Pd$_9$TaY$_2$ in P4/mmm, neutral tantalum antisite on the palladium site (site 4 of 4), supercell of 24 atoms by r²SCAN -> average DOS within approximately ±0.4 eV of the Fermi level 0.422 states/eV per atom
Ge3Cl8 in P21/c by HSE (remark: doubtful: it includes the strain energy of another functional's geometry) -> E$_f$ -0.73 eV atom⁻¹
(100)-oriented Pt$_4$Rh$_4$Ru surface in I4/mmm, d$_{slab}$ = 12.2 Å by r²SCAN -> surface energy σ 2.37 J/m^2
AlInSc$_2$N$_4$ in Pmm2, tin incorporated on the scandium sublattice (site 2 of 4), 12.5% Sn doping by GGA-PBEsol -> computed largest gap near E$_F$ 1.481 eV, computed occupied-unoccupied gap 0.000 eV
GaCuMg$_4$ in I422, silver incorporated on the magnesium sublattice, sublattice concentration 1/16 by r²SCAN -> cell length a 6.604 Å, cell length c 5.118 Å, mean dopant–neighbour distance over the 15 closest atoms 3.152 Å, per-atom volume change ΔV/V$_0$ -1.428 %
(100)-oriented Mn$_2$YGe$_2$ surface in I4/mmm, d$_{slab}$ = 7.8 Å by PET-OMat-S (machine-learned potential) -> surface energy σ 1.56 J/m^2
Sn$_{12}$ScLa$_3$ in P4/mmm by AM05 -> average DOS within approximately ±0.4 eV of the Fermi level 0.581 states/eV per atom
ordered AgInS0.5Te0.5Se in #5 by PET-OMat-S (machine-learned potential) -> bulk elastic modulus 42 GPa
AlCo$_2$Si, (110) film, around 8 Å in thickness, indices relative to the ordered structure's axes by vdW-DF-C09 (remark: doubtful: a missing or small moment may come from starting with too little spin, or none) -> average DOS within approximately ±0.2 eV of the Fermi level 0.871 states/eV per atom
Al$_3$Ru$_6$NbTi$_2$ in P$\bar{3}$m1 by optB86b-vdW -> average DOS within approximately ±0.4 eV of the Fermi level 0.712 states/eV per atom
MoWTaP$_3$ in R3, vanadium incorporated on the tungsten sublattice, sublattice concentration 1/4 by GGA-PBEsol -> substitution energy E$_{sub}$ -0.82 eV
(11$\bar{2}$0)-oriented Bi$_2$UO$_6$ surface in P$\bar{3}$m1, d$_{slab}$ = 3.9 Å by HSE -> surface energy σ 0.11 J/m^2
Au3Zn13 in Amm2, neutral Zn vacancy (site 3 of 7), 32-atom cell by HSE (remark: doubtful) -> average DOS within approximately ±0.4 eV of the Fermi level 0.207 states/eV per atom
ZnGeO3 in Pnma, B substituting for Ge, 1 in 8 by r²SCAN -> cell length a 4.997 Å, lattice constant b 7.329 Å, cell length c 5.095 Å, mean dopant–neighbour distance over the 6 closest atoms 1.888 Å, per-atom volume change ΔV/V$_0$ 0.694 %
AuPt$_2$Ba$_6$ in P$\bar{3}$1m, neutral missing platinum atom, supercell of 27 atoms by r²SCAN -> average DOS within approximately ±0.4 eV of the Fermi level 0.743 states/eV per atom
CoPS in P21/c by HSE (remark: doubtful: it includes the strain energy of another functional's geometry) -> E$_f$ -0.61 eV atom⁻¹